Computed values

formula & symmetry & system & functional & remark & result \\
\hline
Ba₂CoTaO₆ & Fm3̄m, no. 225 & W_Ta center, 1 of 4 replaced & MGGAC & - & density of states within about 0.4 eV of the Fermi level 0.289 states/eV per atom; spin polarisation near the Fermi level -90.36 %; net spin moment of the cell 15 μB; largest spin moment on one atom 3.120 μB \\
SrAl₁₂ & I4/mmm, no. 139 & - & rev-vdW-DF2 & - & density of states within about 0.4 eV of the Fermi level 0.415 states/eV per atom \\
Fe₂PtPd & P2/m, no. 10 & Zn_Pt center, 1 of 8 replaced & HSE & doubtful: the cells may be in different spin or electronic states, so their differences needn't come from the stated change & density of states within about 0.4 eV of the Fermi level 0.305 states/eV per atom; spin polarisation near the Fermi level -39.08 %; net spin moment of the cell 58.27 μB; largest spin moment on one atom 3.586 μB \\
Bi2Te3-type In₂Te₃ & - & Ta_In center, 25% Ta doping & rVV10 & - & density of states within about 0.4 eV of the Fermi level 0.596 states/eV per atom \\
ordered Ti₂Ge₀.₅Si₀.₅ & P4/mcc, no. 124 & neutral V_Ti center, 24 atoms per supercell & HSE & - & density of states within about 0.4 eV of the Fermi level 0.576 states/eV per atom \\
Si₅C₇ & Pmm2, no. 25 & - & MS-PBEl & - & density of states within about 0.4 eV of the Fermi level 0.107 states/eV per atom \\
WB₂ & R3̄m, no. 166 & neutral Bᵢ center, 36 atoms per supercell & HSE & - & density of states within about 0.4 eV of the Fermi level 0.218 states/eV per atom \\
SrLa₂InN & P2/m, no. 10 & - & r2SCAN+SOC & - & density of states within about 0.4 eV of the Fermi level 0.494 states/eV per atom \\
Sr3Ga2GeSi & C2 & Sb substituting for Ge, 1 in 5 & r2SCAN+D3(BJ) & - & density of states within about 0.4 eV of the Fermi level 0.296 states/eV per atom \\
YbPt₂ & Fd3̄m, no. 227 & neutral V_Pt center, 24 atoms per supercell & LDA & doubtful & density of states within about 0.4 eV of the Fermi level 4.209 states/eV per atom \\
5H-CaAlSi & P-6m2 & - & r²SCAN & - & density of states within about 0.4 eV of the Fermi level 0.320 states/eV per atom \\
WAlO₄ & Cmmm, no. 65 & Cd_W center, 1 of 4 replaced & r²SCAN & - & density of states within about 0.4 eV of the Fermi level 0.003 states/eV per atom \\
delta-MoN & P6₃mc, no. 186 & La_Mo center (site 1 of 2), 1 of 16 replaced & rev-vdW-DF2 & - & density of states within about 0.4 eV of the Fermi level 0.436 states/eV per atom \\
CoPd & P6̄m2, no. 187 & Al_Co center (next to 9 Co and 3 Pd), 25% Al doping & v2-sregTM & - & density of states within about 0.4 eV of the Fermi level 0.877 states/eV per atom; spin polarisation near the Fermi level -55.63 %; net spin moment of the cell 6.31 μB; largest spin moment on one atom 2.087 μB \\
Co4LiZnGe2 & P4/mmm & - & HSE & - & density of states within about 0.4 eV of the Fermi level 0.193 states/eV per atom \\
AuCuInSn₃ & P3m1, no. 156 & neutral V_Au center (next to 1 Au, 1 Cu and 6 Sn), 36 atoms per supercell & r²SCAN & - & density of states within about 0.4 eV of the Fermi level 0.373 states/eV per atom \\
ZrNb2Si2C5 & P3m1 & Ge substituting for C (next to 3 Nb and 1 Si), 1 in 20 & r²SCAN & - & density of states within about 0.4 eV of the Fermi level 0.253 states/eV per atom \\
PdAuIn₂ & P4/mmm, no. 123 & Pt_Pd center, 1 of 8 replaced & GGA-PBEsol & - & density of states within about 0.4 eV of the Fermi level 0.272 states/eV per atom \\
ordered Zr₀.₅Ti₀.₅VN₂ & R3̄m, no. 166 & - & LDA & - & density of states within about 0.4 eV of the Fermi level 0.655 states/eV per atom \\
Ba2N2F & C2/c & - & optPBE-vdW & - & density of states within about 0.4 eV of the Fermi level 0.371 states/eV per atom \\
Hf3V2Se9Te & P3m1 & Bi substituting for V (next to 6 Se), 1 in 6 & r²SCAN & - & density of states within about 0.4 eV of the Fermi level 0.282 states/eV per atom; spin polarisation near the Fermi level 62.36 %; net spin moment of the cell 4.577 μB; largest spin moment on one atom 1.534 μB \\
La₂Sb & Pnma, no. 62 & - & HSE & - & density of states within about 0.4 eV of the Fermi level 0.851 states/eV per atom \\
Y₂RuNiGa₄ & Amm2, no. 38 & neutral Ru_Ni center, 32 atoms per supercell & HSE & - & density of states within about 0.4 eV of the Fermi level 0.512 states/eV per atom \\
GdYPd₆In & P3m1, no. 156 & - & r²SCAN & - & density of states within about 0.4 eV of the Fermi level 0.355 states/eV per atom; spin polarisation near the Fermi level 3.10 %; shear modulus (Hill average) 22.20 GPa; Young's modulus (Hill average) 62.72 GPa; highest zone-centre vibration of the computed cell 256.1 cm⁻¹; largest spin moment on one atom 7.091 μB \\